Calculated properties

MoRu2 [C2/c] (on the lattice of MoNi2) was studied in HSE, where its electronic DOS in a window of about ±0.2 eV centered on the Fermi energy equals 0.559 states/eV per atom.

orthorhombic ordered Na0.5Li0.5CuBr2 [I222, No. 23] was studied in r²SCAN (remark: doubtful: it relaxed to a cell whose proportions differ from the given one's by over 8%), where its lowest zone-centre optic mode frequency (negative when imaginary) equals 34.08 cm-1.

Within MS1, tetragonal PbSrCl4 [P4/mmm, No. 123] is found to have a cell volume per atom of 29 A^3/atom.

hexagonal Zn2CuAg [P6_3/mmc, No. 194] was studied in GGA-PBEsol, where its electronic DOS in a window of about ±0.2 eV centered on the Fermi energy equals 0.361 states/eV per atom.

Within GGA-PBEsol, monoclinic Al4WV3Nb4 [P2/m, No. 10] is found to have a polycrystalline P-wave velocity of 6.351 km/s, an aggregate shear-wave velocity VS of 3.443 km/s and a Debye temperature ΘD from the average sound velocity of 458.7 K.

cubic ordered Al0.75In0.25As [P-43m, No. 215] (P = 3 GPa) was studied in GGA-PBEsol, where its calculated energy band gap equals 1.4 eV.

rhombohedral ZrCrCN [R3m, No. 160] was studied in GGA-PBEsol (remark: not the ground state), where its electronic DOS in a window of about ±0.2 eV centered on the Fermi energy equals 0.599 states/eV per atom, its Fermi velocity averaged over the Fermi surface equals 2.937 10⁵ m/s, its spin polarization P close to the Fermi level equals 52.38 %, its polycrystalline shear modulus in the Voigt-Reuss-Hill approximation equals 158.8 GPa, its modulus of elasticity (Hill average) equals 388.2 GPa and its C11 equals 441.2 GPa.

Within GGA-PBEsol, Ag2FeInO4 [C2/m] is found to have a net magnetic moment μ of 0.0 μB/atom.

Within r²SCAN, SrRuIrSi2 [I-4m2] is found to have an electronic DOS in a window of about ±0.2 eV centered on the Fermi energy of 0.419 states/eV per atom, a Drude ħω_p (rms average over x, y and z) of 3.960 eV, an in-plane Drude plasma frequency of 3.452 eV, an unscreened plasma frequency along c of 4.817 eV, a direction-averaged ρλ of 16.87 10⁻¹⁶ Ω m² and a ρ0λ within the basal plane of 21.18 10⁻¹⁶ Ω m².

Within MACE-MPA-0 (machine-learned potential), tetragonal PdFeSc2 [P4/mmm, No. 123] is found to have a polycrystalline shear modulus in the Voigt-Reuss-Hill approximation of 47.80 GPa, a modulus of elasticity (Hill average) of 125.6 GPa, a C11 of 191.7 GPa, a C12 of 75.01 GPa, a C13 of 78.67 GPa and a C33 of 166.7 GPa.

Within HSEsol, hexagonal In3Cu2La [P6/mmm, No. 191] (remark: without LO-TO splitting) is found to have a maximum zone-center phonon frequency (no LO-TO splitting) of 221 cm-1.

Within r²SCAN, triclinic ordered Zn0.5Cd0.5SbP [P1, No. 1] is found to have a mean Zn–neighbor distance (4 nearest neighbors) of 2.623 Å.